Computed values

At the r2SCAN+rVV10 level, AsH3 adsorbed on a free monolayer of WSe2 (coverage 0.66 per nm², intact) shows a d_min(As_ads···Se_surf), nonbonded of 3.63 Å and a largest adsorption-induced change in As-H bond length of 0.003 Å.